DFT results

Ti2OsPtSb2 (I-42d), Mössbauer hyperfine parameters of 189Os
functional: r2SCAN
isomer shift against a source of ¹⁸⁹Ir (Os): -0.20 mm/s
quadrupole coupling (Os): 0.97 mm/s
field gradient Vzz (Os): 1.36 ×10²¹ V/m²
field gradient's asymmetry (Os): 0.00

La4IrSi (P21/m), Mössbauer hyperfine parameters of 193Ir
functional: r2SCAN
quadrupole splitting (Ir): -4.16 mm/s
field gradient Vzz (Ir): -23.8 ×10²¹ V/m²
field gradient's asymmetry (Ir): 0.91

CdO (P63mc), hole transport
functional: HSE06 + SOC
highest power factor over relaxation time (300 K): 12 ×10¹⁰ W/(m K² s)
highest power factor over relaxation time (900 K): 52 ×10¹⁰ W/(m K² s)

shimazakiite-4O (Ca2B2O5), electron carriers
functional: HSE06 + SOC
Seebeck coefficient at 300 K (doping 1e+18 per cm³): -411 μV/K
Seebeck coefficient at 300 K (doping 1e+19 per cm³): -220 μV/K
Seebeck coefficient at 300 K (doping 1e+20 per cm³): -74 μV/K